Calculated properties

When monoclinic Be₂Si₂P₃As (space group C2) is calculated with r2SCAN, the compression modulus is 96 GPa.
We ran EAM (force field) on monoclinic Pt₂Pd₂Co₅ (space group C2/m) and found that its V/N is 12.8 Å^3/atom.
We ran HISS on cubic CrAl (space group Fd3̄m) and found that its net magnetization is 0.00 Bohr magnetons per atom.
We ran PBEsol on Au3Cu7 (space group C2/m) (+2.4% uniaxial strain along [100], other dimensions held) and found that its density of states within about 0.2 eV of the Fermi energy is 0.293 states/eV per atom, its total energy per atom referenced to zero strain is 5.417 meV/atom and its uniaxial stress (tension positive) is 5.229 GPa.
We ran HSE06 on rhombohedral Ag₅PdAl₉ (space group R3) (biaxial ε_∥ = +2.4%, (101̄0) plane) and found that its density of states within about 0.4 eV of the Fermi energy is 0.245 states/eV per atom.
When orthorhombic tin monophosphide (SnP) (space group Cmc2₁) is calculated with rev-vdW-DF2 (remark: doubtful), the average electron effective mass is 0.11 m₀.
When tetragonal Ti₂Co₄CuRh (space group P4/mmm) (P = 7.5 GPa) is calculated with PBEsol, the V/N is 11.3 Å^3/atom.
We ran DD-r2SCANH on orthorhombic CsTlF₂ (space group Amm2) and found that its computed minimum vertical band gap is 5.942 eV.